Computed values

RPA@PBEsol run on LiTiCo₄Si₂ (P4/mmm) (remark: doubtful: it includes the strain energy of another functional's geometry) finished: ΔE_mix vs. Fm3̄m TiCo₂Si and Fm3̄m LiCo₂Si = -7.173 meV atom⁻¹
r²SCAN+D3(BJ) run on Nb3Ru (P4/mmm), Sc substituting for Nb (next to 8 Nb), 1 in 24 finished: D(E) averaged from about 0.4 eV below to about 0.4 eV above E_F = 0.605 states/eV per atom
GGA-PBEsol run on ScTiAg₄ (P4/mmm), (110) surface, 9.7 Å film finished: total magnetic moment per atom = 0.17 μ_B/atom
MACE-MPA-0 (machine-learned potential) run on Rh₂Pt (P3̄m1), iridium incorporated on the platinum sublattice, 1 in 9 finished: substitution energy = 0.11 eV
HSE06 hybrid DFT run on Mg₂NiO₃ (P3̄m1) finished: calculated electronic band gap = 5.09 eV
r²SCAN+rVV10 run on Ni2CuAl4 (R3m) finished: D(E) averaged from about 0.2 eV below to about 0.2 eV above E_F = 0.421 states/eV per atom
GGA-PBEsol run on Y2Co2IrRh (C2/m) (remark: not the ground state) finished: bulk modulus K = 154 GPa
MS-B86bl run on Zn₃S₂Se (I4̄m2), indium incorporated on the zinc sublattice (next to 4 S), 1 in 15 finished: total spin moment m_s of the cell = 0.926 μB, maximum local spin moment = 0.272 μB
GGA-PBEsol run on SrRh2SiGe (P4/nmm), (110) surface, 4.2 Å film finished: workfunction = 3.66 eV
DFT-LDA run on chalcopyrite CdSnAs₂, tellurium incorporated on the tin sublattice, 1 in 8 (remark: doubtful: it includes the strain energy of another functional's geometry) finished: substitution energy = 1.88 eV
GGA-PBEsol run on CrNi₅ (P6̄2m), manganese incorporated on the nickel sublattice (next to 3 Cr and 9 Ni), 1 in 30 (remark: doubtful) finished: D(E) averaged from about 0.4 eV below to about 0.4 eV above E_F = 1.487 states/eV per atom, spin polarization ratio near the Fermi energy = 7.01 %, total spin moment m_s of the cell = 3.076 μB, maximum local spin moment = 2.175 μB
GGA-PBEsol run on MnAl (P4/mmm), scandium incorporated on the manganese sublattice, 1 in 16 finished: D(E) averaged from about 0.4 eV below to about 0.4 eV above E_F = 0.629 states/eV per atom, spin polarization ratio near the Fermi energy = -33.35 %, total spin moment m_s of the cell = 33.24 μB, maximum local spin moment = 2.547 μB
HSE03 run on MgScZr₂ (P4mm), (110) surface, 6.7 Å film finished: workfunction = 3.48 eV
r2SCAN meta-GGA run on Pt₃In₂ (P6₃/mmc), iron incorporated on the indium sublattice (site 3 of 3), 1 in 16 finished: substitution energy = 1.40 eV
GGA-PBEsol run on KIBr₂ (R3̄m) finished: E_f = -1.09 eV per atom
SevenNet-l3i5 (machine-learned potential) run on Ba₂YPd₃Sb₄ (C222), silver incorporated on the palladium sublattice (4-fold site), 1 in 9 finished: substitution energy = 0.42 eV
HSE06 hybrid DFT run on Pb₃Sn₂S₅ (C2/m), (010) surface, 8.2 Å film finished: E_vac − E_VBM = 4.75 eV
TASK run on tetragonal BaWO₄, gallium incorporated on the tungsten sublattice, 1 in 4 finished: total spin moment m_s of the cell = 3 μB, maximum local spin moment = 0.670 μB
optB88-vdW run on IrIn₂BiO₈ (Cmmm), (010) surface, 6.9 Å film (remark: not the ground state) finished: D(E) averaged from about 0.2 eV below to about 0.2 eV above E_F = 0.233 states/eV per atom, spin polarization ratio near the Fermi energy = 36.24 %, maximum local spin moment = 0.843 μB
GGA-PBEsol run on Ba2AgCu (R3m), neutral Ba vacancy (site 1 of 2), 28-atom cell, from the pure elements finished: E_f = 1.93 eV
GGA-PBEsol run on Mn₂Ta₂O₇ (C2/m) (remark: not the ground state) finished: total magnetic moment per atom = 0.91 μ_B/atom
HSEsol run on Ba₂MgBi₂ (Cmc2₁), (110) surface, 14.4 Å film finished: E_vac − E_VBM = 3.07 eV
MACE-MPA-0 (machine-learned potential) run on ordered Cs₀.₅K₀.₅CdP (P3̄m1), neutral vacancy on the cesium sublattice, 24-atom cell, from the pure elements finished: E_f = 1.13 eV
GGA-PBEsol run on HfNb₂WN₄ (P6̄m2), (112̄0) surface, 7.4 Å film finished: D(E) averaged from about 0.2 eV below to about 0.2 eV above E_F = 0.471 states/eV per atom